DFT results

| crystal | symmetry | theory | maximum local spin magnetic moment μ_spin within a sphere [Bohr magnetons] | relative energy of the lowest-lying non-altermagnetic spin structure (lowest altermagnet taken as zero) [meV per magnetic atom] |
|---|---|---|---|---|
| CrGaLa3S7 | P63, no. 173 | r²SCAN | 3.36 | -149 |